Simulation summary

crystal, case, theory, remark, result
gaseous Al(NEtMe2)⁺, "singlet, cation of: (ethyldimethylamine)aluminium", ωB97X-D3(BJ), -, Hirshfeld partial charge on aluminum 0.48 e; Hirshfeld charge on the ethyldimethylamine ligand 0.51 e
gaseous AlH(NEtMe)⁺, "singlet, cation of: (ethylmethylamido)hydridoaluminium", ωB97X-D3(BJ), -, Hirshfeld partial charge on aluminum 0.79 e; Hirshfeld partial charge on the terminal hydrogen bound to the central aluminum -0.07 e; stockholder (Hirshfeld) charge on the ethyl(methyl)amido ligand 0.27 e
gaseous AlMe(OEt)⁻, "singlet, anion of: ethoxo(methyl)aluminium", ωB97X-D3(BJ), -, Hirshfeld partial charge on aluminum -0.15 e; total Hirshfeld charge of the methyl group -0.39 e; q_Hirshfeld(OEt) -0.46 e
gaseous Al(nBu)Cl2, name: butyldichloroaluminium, ωB97X-D3(BJ), -, Hirshfeld partial charge on aluminum 0.48 e; Hirshfeld charge on the butyl ligand -0.03 e; Hirshfeld net atomic charge on each chlorine -0.23 e
gaseous AlCl2(OMe)⁻, "doublet, anion of: dichloro(methoxo)aluminium", ωB97X-D3(BJ), -, Hirshfeld partial charge on aluminum 0.16 e; Hirshfeld net atomic charge on each chlorine -0.37 e; net Hirshfeld charge on the methoxide ligand -0.41 e; Hirshfeld spin population on the Al atom 0.80; Hirshfeld spin on each Cl 0.08; Hirshfeld ρ_spin(OCH₃) 0.05
gaseous AlMeBr2, name: dibromo(methyl)aluminium, ωB97X-D3(BJ), -, Hirshfeld partial charge on aluminum 0.51 e; total Hirshfeld charge of the methyl group -0.14 e; Hirshfeld net atomic charge on each bromine -0.18 e
gaseous AlCpCl2⁺, "doublet, cation of: dichloro(cyclopentadienyl)aluminium", ωB97X-D3(BJ), -, Hirshfeld partial charge on aluminum 0.54 e; Cp ligand charge (Hirshfeld) 0.68 e; Hirshfeld net atomic charge on each chlorine -0.11 e; Hirshfeld spin population on the Al atom 0.03; Hirshfeld spin population on the Cp ligand 0.85; Hirshfeld spin on each Cl 0.06
gaseous AlH3⁺, "doublet, cation of: aluminium trihydride", ωB97X-D3(BJ), -, Hirshfeld partial charge on aluminum 0.93 e; lowest Hirshfeld (stockholder) charge at any one hydrogen centre -0.04 e; most positive hydrogen Hirshfeld atomic charge 0.06 e; Hirshfeld spin population on the Al atom 0.31; minimum Hirshfeld spin population on any H atom -0.01; highest Hirshfeld spin population among the hydrogen atoms 0.35
gaseous AlH(NH2)2, name: diamidohydridoaluminium, ωB97X-D3(BJ), -, Hirshfeld partial charge on aluminum 0.54 e; Hirshfeld partial charge on the terminal hydrogen bound to the central aluminum -0.16 e; q_Hirshfeld per amido ligand -0.19 e
gaseous AlMe(OEt), name: ethoxo(methyl)aluminium, ωB97X-D3(BJ), -, Hirshfeld partial charge on aluminum 0.40 e; total Hirshfeld charge of the methyl group -0.15 e; q_Hirshfeld(OEt) -0.25 e; Hirshfeld spin population on the Al atom 0.78; Hirshfeld-partitioned spin population of the methyl fragment 0.14; sum of Hirshfeld atomic spin populations over the ethoxide ligand 0.08
gaseous AlCl(OMe), name: chloro(methoxo)aluminium, ωB97X-D3(BJ), -, Hirshfeld partial charge on aluminum 0.47 e; Hirshfeld partial charge on chlorine -0.23 e; net Hirshfeld charge on the methoxide ligand -0.25 e; Hirshfeld spin population on the Al atom 0.84; Hirshfeld spin population on the Cl atom 0.10; Hirshfeld ρ_spin(OCH₃) 0.06
gaseous AlH(OtBu)⁺, "singlet, rearranged, cation of: (tert-butoxo)hydridoaluminium", ωB97X-D3(BJ), -, Hirshfeld partial charge on aluminum 0.86 e
gaseous AlMeCl2⁺, "doublet, cation of: dichloro(methyl)aluminium", ωB97X-D3(BJ), -, Hirshfeld partial charge on aluminum 0.73 e; total Hirshfeld charge of the methyl group 0.34 e; Hirshfeld net atomic charge on each chlorine -0.04 e; Hirshfeld spin population on the Al atom 0.15; Hirshfeld-partitioned spin population of the methyl fragment 0.72; Hirshfeld spin on each Cl 0.06
gaseous AlMe2F⁻, "doublet, anion of: fluorodimethylaluminium", ωB97X-D3(BJ), the ion is at best metastable, Hirshfeld partial charge on aluminum 0.09 e; Hirshfeld charge per methyl ligand -0.35 e; Hirshfeld partial charge on fluorine -0.39 e; Hirshfeld spin population on the Al atom 0.77; Hirshfeld spin population of each methyl group bound to the central atom 0.1; Hirshfeld spin population on the F atom 0.04
gaseous AlMe(OMe)2, name: dimethoxo(methyl)aluminium, ωB97X-D3(BJ), -, Hirshfeld partial charge on aluminum 0.66 e; total Hirshfeld charge of the methyl group -0.16 e; Hirshfeld charge per OMe ligand -0.25 e
gaseous AlMe(SiMe3)⁺, "singlet, cation of: methyl(trimethylsilyl)aluminium", ωB97X-D3(BJ), -, Hirshfeld partial charge on aluminum 0.75 e; total Hirshfeld charge of the methyl group -0.04 e; Hirshfeld charge on the trimethylsilyl ligand 0.30 e
gaseous Al(NMe2)2⁺, "singlet, cation of: bis(dimethylamido)aluminium", ωB97X-D3(BJ), -, Hirshfeld partial charge on aluminum 0.90 e; Hirshfeld charge on each NMe2 ligand 0.05 e
gaseous AlCl(SMe)⁻, "singlet, anion of: chloro(methanethiolato)aluminium", ωB97X-D3(BJ), -, Hirshfeld partial charge on aluminum -0.15 e; Hirshfeld partial charge on chlorine -0.42 e; Hirshfeld charge on the methanethiolato ligand -0.43 e
gaseous AlH(NH3)⁺, "doublet, cation of: amminehydridoaluminium", ωB97X-D3(BJ), -, Hirshfeld partial charge on aluminum 0.66 e; Hirshfeld partial charge on the terminal hydrogen bound to the central aluminum -0.10 e; sum of Hirshfeld atomic charges over the NH3 ligand 0.44 e; Hirshfeld spin population on the Al atom 0.81; Hirshfeld spin density on the terminal H of the central Al atom 0.12; sum of Hirshfeld atomic spin populations over the NH3 ligand 0.07
gaseous AlMe2(CH2tBu)⁻, "doublet, anion of: dimethyl(neopentyl)aluminium", ωB97X-D3(BJ), the ion is at best metastable, Hirshfeld partial charge on aluminum 0.11 e; Hirshfeld charge per methyl ligand -0.35 e; Hirshfeld charge on the neopentyl ligand -0.41 e; Hirshfeld spin population on the Al atom 0.70; Hirshfeld spin population of each methyl group bound to the central atom 0.08; Hirshfeld spin population on the neopentyl ligand 0.15
gaseous Al(NEt2), name: (diethylamido)aluminium, ωB97X-D3(BJ), -, Hirshfeld partial charge on aluminum 0.14 e; net charge on the diethylamido moiety from Hirshfeld population analysis -0.14 e
gaseous AlCl(NEtMe), name: chloro(ethylmethylamido)aluminium, ωB97X-D3(BJ), -, Hirshfeld partial charge on aluminum 0.38 e; Hirshfeld partial charge on chlorine -0.24 e; stockholder (Hirshfeld) charge on the ethyl(methyl)amido ligand -0.14 e; Hirshfeld spin population on the Al atom 0.79; Hirshfeld spin population on the Cl atom 0.10; Hirshfeld fragment spin of the N-ethyl-N-methylamido moiety 0.12
gaseous Al(SH), name: (sulfanyl)aluminium, ωB97X-D3(BJ), -, Hirshfeld partial charge on aluminum 0.21 e; total Hirshfeld charge of the mercapto group -0.22 e
gaseous AlH(OSiH3), name: hydrido(siloxo)aluminium, ωB97X-D3(BJ), -, Hirshfeld partial charge on aluminum 0.43 e; Hirshfeld partial charge on the terminal hydrogen bound to the central aluminum -0.14 e; Hirshfeld charge on the siloxo ligand -0.29 e; Hirshfeld spin population on the Al atom 0.79; Hirshfeld spin density on the terminal H of the central Al atom 0.14; Hirshfeld spin population on the siloxo ligand 0.07